DFT results

Compound, Case, Functional, Remark, Result
wurtzite-structure AlN with 18.8% cation-site occupancy by silicon and 6.25% charge-compensating metal-site vacancies, "0 GPa, one Al36Si9N48 quasirandom supercell, spatially uniform +P to −P switching through P6_3/mmc", DFT (PBEsol), not checked against measurements, "ferroelectric switching energy barrier 192.9 meV per formula unit; energy difference between the reversed and initial states at fixed dopant positions 12.0 meV per formula unit; c-axis spontaneous polarization, half the polarization change on switching 137.7 μC/cm2"
wurtzite-structure Al0.67Sc0.33N with 6.25% cation-site occupancy by silicon and 2.08% charge-compensating metal-site vacancies, "0 GPa, one Al28Sc16Si3N48 quasirandom supercell, spatially uniform +P to −P switching through P6_3/mmc", HSE06 on r²SCAN+rVV10 geometries, not checked against measurements, ferroelectric switching energy barrier 112.7 meV per formula unit
wurtzite Ga0.75Sc0.25N with B on 2.08% of the cation sites, "stress-free, one quasi-random Ga35Sc12BN48 cell, lowest unconstrained path found for polarization reversal in 48 formula units", DFT (PBEsol), not checked against measurements, ferroelectric switching energy barrier 79.6 meV per formula unit
polar orthorhombic (Pca21) ZrO2 with Si on 3.12% of the cation sites and uncompensated vacancies on 1.56% of the O sites, "stress-free, one quasi-random Zr31SiO63 cell, uniform polarization reversal through the tetragonal structure", r2SCAN meta-GGA, not checked against measurements, "ferroelectric switching energy barrier 19.6 meV per formula unit; energy difference between the reversed and initial states at fixed dopant positions 12.3 meV per formula unit; c-axis spontaneous polarization, half the polarization change on switching 47.3 μC/cm2"
HfO2 (polar orthorhombic Pca2₁) doped with Er on 6.25% of the cation sublattice and charge-balanced by vacancies on 1.56% of O sites, "mechanically free, single SQS configuration Hf30Er2O63, uniform polarization flip, spacer layers turn polar and polar layers turn into spacers", r²SCAN+rVV10, not checked against measurements; another path to the same state is lower, ferroelectric switching energy barrier 97.9 meV per formula unit
polar orthorhombic (Pca21) ZrO2 with Y on 3.12% of the cation sites and Nb on 3.12% of the cation sites, "stress-free, single Zr30YNbO64 special quasirandom structure, collective polarization reversal through the nonpolar tetragonal intermediate", r²SCAN+rVV10, not checked against measurements, "ferroelectric switching energy barrier 37.1 meV per formula unit; energy difference between the reversed and initial states at fixed dopant positions -1.9 meV per formula unit; c-axis spontaneous polarization, half the polarization change on switching 53.3 μC/cm2"
wurtzite GaN with Ca on 8.33% of the cation sites and Ta on 4.17% of the cation sites, "stress-free, one quasi-random Ga42Ca4Ta2N48 cell, lowest unconstrained path found for polarization reversal in 48 formula units", HSE06 on r²SCAN+rVV10 geometries, not checked against measurements, ferroelectric switching energy barrier 88.7 meV per formula unit
wurtzite-structure AlN with 33.3% of its cation sites occupied by Lu, "cell relaxed to zero stress, single Al32Lu16N48 SQS, lowest-energy polarization inversion path found with no imposed uniformity, 48 f.u.", DFT (PBEsol), not checked against measurements, ferroelectric switching energy barrier 50.4 meV per formula unit
wurtzite-structure AlN with 33.3% of its cation sites occupied by Lu, "(0001) thin film, in-plane biaxial strain +1%, one Al32Lu16N48 quasirandom supercell, homogeneous ferroelectric switching along the path through the planar h-BN-like configuration", DFT-LDA, not checked against measurements, "ferroelectric switching energy barrier 220.9 meV per formula unit; energy difference between the reversed and initial states at fixed dopant positions 1.7 meV per formula unit; c-axis spontaneous polarization, half the polarization change on switching 102.6 μC/cm2"
HfO2 (polar orthorhombic Pca2₁) doped with Cd on 3.12% of the cation sublattice and charge-balanced by vacancies on 1.56% of O sites, "stress-free, one Hf31CdO63 SQS, homogeneous ferroelectric reversal, oxygen shifting across the cation planes via the Pbcm phase", r2SCAN meta-GGA, not checked against measurements, "ferroelectric switching energy barrier 176.7 meV per formula unit; energy difference between the reversed and initial states at fixed dopant positions 0.0 meV per formula unit; c-axis spontaneous polarization, half the polarization change on switching 67.2 μC/cm2"
polar o-phase ZrO2:Ge (12.5% of cations) with the Ge atoms clustered on neighbouring sites, "tetragonal-phase-mediated homogeneous ferroelectric switching, Zr28Ge4O64 supercell, zero external stress", HSE06 on r²SCAN+rVV10 geometries, not checked against measurements, ferroelectric switching energy barrier 25.6 meV per formula unit
polar orthorhombic (Pca21) HfO2 with Al on 6.25% of the cation sites and compensating vacancies on 1.56% of the O sites, "(001) film at -3% biaxial strain, one quasi-random Hf30Al2O63 cell, uniform polarization reversal through the tetragonal structure", DFT-LDA, not checked against measurements, "ferroelectric switching energy barrier 80.3 meV per formula unit; energy difference between the reversed and initial states at fixed dopant positions 41.3 meV per formula unit; c-axis spontaneous polarization, half the polarization change on switching 56.3 μC/cm2"